Computed values

GGA-PBEsol predicts that the (100) surface plane of SrFeB (P4/nmm, tetragonal) (7.4 Å thin film) has a net moment of 0.18 μB/atom.

GGA-PBEsol predicts that HfMo2Ga2 (P4/mbm, tetragonal) has a density of states within about 0.2 eV of the Fermi level of 0.394 states/eV per atom, a shear modulus (Hill average) of 109.1 GPa, a Young's modulus (Hill average) of 274.4 GPa, an elastic constant C11 of 331.9 GPa, an elastic constant C12 of 118.6 GPa and an elastic constant C13 of 121.1 GPa.

r2SCAN+D3(BJ) gives a Re_Mo center (site 3 of 4) in ordered W0.2Mo0.8S1.6Se0.4 (Cm, monoclinic) (substitution level 1/12) (remark: doubtful) a net spin moment of the cell of 0.433 μB and a largest spin moment on one atom of 0.169 μB.

r2SCAN+D3(BJ)-ATM gives the (001) surface plane of CuBiO3 (P2_1/c, monoclinic) (12.6 Å thin film) an ionization energy of 5.60 eV.

GGA-PBEsol predicts that the (100) surface plane of BaNi2SnSb (P4/nmm, tetragonal) (9.0 Å thin film) has a work function of 3.75 eV.

GGA-PBEsol predicts that the (110) surface of LaY4Au5 (P4/mmm) (5.0 Å film) has a surface energy of 1.03 J/m2.

PBEsol+SOC predicts that the (001) surface plane of ScTaGa (P4/nmm, tetragonal) (14.9 Å thin film) has a work function of 3.58 eV.

HSE12 predicts that the (110) surface plane of TiNi2Cu (P4/mmm, tetragonal) (4.3 Å thin film) has a density of states within about 0.2 eV of the Fermi level of 0.308 states/eV per atom.

r2SCAN meta-GGA predicts that a neutral Hf vacancy (next to 9 Ag and 1 Pd) in Hf2PdAg3 (P4mm) (24-atom cell) has a mean outward shift of the defect site's first shell of neighbours of -0.083 Å and a largest shift of a host atom of 0.201 Å.

GGA-PBEsol predicts that the (100) surface plane of Fe2Co2Ni (I4mm, tetragonal) (6.1 Å thin film) has a net moment of 1.89 μB/atom.

B3LYP gives a Sn_In center (site 4 of 5) in In5Ga2PSb6 (R3m, rhombohedral) (doped with 20% tin) (remark: doubtful) a net spin moment of the cell of 0.375 μB and a largest spin moment on one atom of 0.111 μB.

GGA-PBEsol gives an O_N center (site 2 of 3) in Hf3Zr4N7 (R3, rhombohedral) (substitution level 1/14) (remark: doubtful) a substitution energy of -1.28 eV.

HSE06+BSE gives orthorhombic perovskite MgTiO3 (Pnma, orthorhombic) a refractive index at 589 nm with excitons of 2.459. Measurements on MgTiO3 (geikielite (hexagonal), R-3) find a refractive index of 2.19 (mean index).

r2SCAN meta-GGA gives an Al_Mg center in Mg6SiO8 (Fm-3m, cubic) (substitution level 1/12) a substitution energy of 3.55 eV.

r2SCAN meta-GGA gives the (110) surface plane of rutile-type MoO2 (6.9 Å thin film) a mean distance to the nearest neighbour of 1.921 Å, a distance between the film's outermost nuclei of 6.903 Å and a shortest distance between two atoms of 1.824 Å.

SevenNet-0 (machine-learned potential) gives La5NS4 (R-3m, rhombohedral) a lowest optical phonon at the zone centre (negative if imaginary) of -99.73 cm⁻¹.

GGA-PBEsol predicts that orthorhombic LaGaO3 has an energy of formation of -2.77 eV/atom.

HSE12 gives Y2Pt3AlGe4 (P-4m2, tetragonal) a density of states within about 0.4 eV of the Fermi level of 0.180 states/eV per atom.

r2SCAN+rVV10 predicts that a neutral V_Si center (site 4 of 8) in Zr3Ti4NiSi8 (Pm, monoclinic) (32 atoms per supercell, pure elements as reference) has a defect formation energy of 2.73 eV.

r2SCAN+rVV10 gives the (100) surface plane of HfMoO4 (Cmmm, orthorhombic) (13.4 Å thin film) a density of states within about 0.2 eV of the Fermi level of 0.301 states/eV per atom, a spin polarisation near the Fermi level of 100 % and a largest spin moment on one atom of 1.343 μB.

vdW-DF2 predicts that LiFeW2O8 (C2/c, monoclinic) (remark: not the ground state) has a calculated widest gap near the Fermi level of 0.415 eV and a calculated gap between filled and empty levels of 0.415 eV.

AM05 gives a neutral V_In center in PdCu2In (P4/mmm, tetragonal) (supercell of 32 atoms) a density of states within about 0.4 eV of the Fermi level of 0.330 states/eV per atom.

PET-OMat-S (machine-learned potential) gives a Re_Ga center (3-fold site) in FeGa3 (P4_2/mnm, tetragonal) (substitution level 1/24) a substitution energy of 2.44 eV.

GGA-PBEsol predicts that a Li_Si center in beta-Y2Si2O7 (substitution level 1/6) has a calculated widest gap near the Fermi level of 3.994 eV and a calculated gap between filled and empty levels of 0.000 eV.